Within PET-OMat-S+D3(BJ) (machine-learned potential), ScSiTe3 (P-31m, trigonal) is found to have a formation energy of -0.67 eV per atom.
Within r2SCAN meta-GGA, IrSc2O6 (P4_2/mnm, tetragonal) is found to have a formation energy of -2.38 eV per atom.
Within MS-B86bl, CoPtCu2 (I4/mmm) (remark: doubtful: it includes the strain energy of another functional's geometry) is found to have a formation energy of -0.04 eV per atom.
Within LAK, NbTa4Ti3C4 (P3m1, trigonal) (remark: doubtful: it includes the strain energy of another functional's geometry) is found to have a formation energy of -0.68 eV per atom.
Within SevenNet-l3i5 (machine-learned potential), Ga2Fe2S5 (P6_3/mmc, hexagonal) (remark: not the ground state; doubtful: it includes the strain energy of another functional's geometry) is found to have a formation energy of -0.46 eV per atom.
PbSO3 (P2_1/m, monoclinic) was studied in MACE-MPA-0 (machine-learned potential), where its formation energy equals -1.46 eV per atom. Experimentally, PbSO3 (phase not stated) has a formation enthalpy of -669.9 kJ/mol, or -1.389 eV/atom (298 K).
MgNi2AuN (P4/mmm) was studied in r2SCAN meta-GGA, where its formation energy equals -0.25 eV per atom.
Within N12, GaAlCu2SeTe3 (Cm, monoclinic) (remark: doubtful: it includes the strain energy of another functional's geometry) is found to have a formation energy of -0.27 eV per atom.
Within vdW-DF3-opt1, IrRe3Ta4 (Pmmm, orthorhombic) (remark: doubtful: it includes the strain energy of another functional's geometry) is found to have a formation energy of -0.38 eV per atom.
Within DFT-LDA, TiTa2Mo6 (P-31m) (remark: doubtful: it includes the strain energy of another functional's geometry) is found to have a formation energy of -0.11 eV per atom.
Within DFT (PBEsol), Cd4Ca3SrP6 (Cm, monoclinic) is found to have a formation energy of -0.73 eV per atom.
Au2Nb (I4/mmm, tetragonal) was studied in HSE06 hybrid DFT (remark: doubtful: it includes the strain energy of another functional's geometry), where its formation energy equals -0.11 eV per atom.